When Pt(C<sub>10</sub>H<sub>12</sub>N<sub>2</sub>O<sub>8</sub>)²⁻ (aq) (square planar, singlet, ligand bound by 2 amine N and 2 carboxyl O; ligand, in any protonation state: ethylenediaminetetraacetate) is calculated with B3LYP-D4/C-PCM with 12 explicit outer waters, the mean bond length from Pt to the ligand's amine N is 2.041 Å, the mean bond length from Pt to the ligand's carboxyl O is 2.061 Å, the number of hydrogen bonds donated to the outer waters is 0.00 and the number of hydrogen bonds accepted from the outer waters is 10.